DFT results

ordered Ga0.75Al0.25As0.25P0.5Sb0.25 (Amm2)
functional: DFT (PBEsol)
remark: doubtful
effective mass of electrons: 0.15 m0

LiOH (P4/nmm), +1% biaxial strain in the (001) plane
functional: DFT (r2SCAN)
effective mass of electrons: 0.66 m0

LaBiAl2O6 (I-42m)
functional: DFT (LDA)
effective mass of electrons: 0.28 m0

ordered Ga0.75Al0.25P0.75As0.25 (Cm)
functional: DFT (r2SCAN)
remark: doubtful
effective mass of electrons: 0.15 m0

CuPt-ordered In0.5Ga0.5P, uniaxial [0001] strain of +1.5%
functional: PW91
effective mass of electrons: 0.05 m0
experiment: In0.5Ga0.5P (partially ordered, R3m): electron mass = 0.08 m_e (film, from linear shift of interface free-electron to acceptor line in GaAs/In0.5Ga0.5P heterostructure, magneto-photoluminescence)

HfSi4C5 (P3m1)
functional: DFT (LDA)
effective mass of electrons: 0.85 m0

ordered SnZr0.5Ti0.5O3 (P4mm)
functional: DFT (PBE)
effective mass of electrons: 1.07 m0

Zn3SSeTe (P3m1), -0.75% (0001) biaxial strain
functional: GLLB-SC
effective mass of electrons: 0.13 m0

ordered Ba0.5Sr0.5ZrO3 (P4/mmm)
functional: DFT (PBEsol)
effective mass of electrons: 0.49 m0

SrAl2ZrO6 (R32)
functional: DFT (PBE)
effective mass of electrons: 1.44 m0

ordered YSc0.5In0.5N2 (R3m)
functional: DFT (PBEsol)
effective mass of electrons: 0.36 m0

Cs2AgAuI3Cl3 (Amm2), ordered, space group Amm2, 67% unlike pairs
functional: DFT (PBE)
remark: doubtful
effective mass of electrons: 0.53 m0

NaAgCl2 (P-3m1), -2.25% (0001) biaxial strain
functional: DFT (PBE)
effective mass of electrons: 0.40 m0

anti-Ruddlesden-Popper Sr4Sb2O (I4/mmm)
functional: DFT (PBE)
effective mass of electrons: 0.22 m0

Li2NbBiO6 (R-3), +1.5% (0001) biaxial strain
functional: DFT (PBEsol)
effective mass of electrons: 0.73 m0

NaMgHCl2 (P2/m)
functional: DFT (PBEsol)
effective mass of electrons: 0.44 m0

ordered Hf0.5Zr0.5S1.5Se0.5 (P3m1)
functional: PBE+D3(BJ)
effective mass of electrons: 0.50 m0

ZrTi2SnO8 (Imm2)
functional: DFT (PBE)
effective mass of electrons: 0.78 m0

Pb2CaI6 (P3m1), +1.5% biaxial strain in the (0001) plane
functional: r²SCAN+D3(BJ)
effective mass of electrons: 0.38 m0

BSbO4 (I-4)
functional: DFT (LDA)
effective mass of electrons: 0.57 m0

ferroelectric LiNbO3, -1.5% (0001) biaxial strain
functional: SCAN
remark: doubtful
effective mass of electrons: 1.11 m0

ordered Ge1.5Si1.5N4 (C2), with the lattice vectors of Zr3Si3N8
functional: DFT (r2SCAN)
effective mass of electrons: 0.25 m0

MgSiO3 (C2/m)
functional: DFT (PBE)
effective mass of electrons: 0.42 m0

ordered AlP0.25As0.75 (Pmm2)
functional: DFT (PBE)
effective mass of electrons: 0.31 m0

BaSnZr2O6 (Pmm2)
functional: AM05
effective mass of electrons: 0.80 m0

wurtzite AlN, -1% (10-10) biaxial strain
functional: DFT (PBE)
effective mass of electrons: 0.30 m0

SrAl2HfO6 (R32)
functional: RPBE
effective mass of electrons: 0.61 m0

Ba2ScTaO6 (Pmm2), uniaxial [100] strain of +1.5%
functional: DFT (PBEsol)
effective mass of electrons: 0.45 m0

15R-SiC (R3m), +2.4% biaxial strain in the (0001) plane
functional: DFT (PBE)
effective mass of electrons: 0.34 m0
experiment: unstrained SiC (15R, R3m): electron mass = 1 m_e

ordered SrHf0.5Zr0.5O3 (I4/m), -1% (001) biaxial strain
functional: DFT (LDA)
effective mass of electrons: 0.66 m0

Hf3Si3N8 (P-6)
functional: DFT (PBEsol)
effective mass of electrons: 0.44 m0

HgGa2Te4 (I-4)
functional: DFT (LDA)
effective mass of electrons: 0.07 m0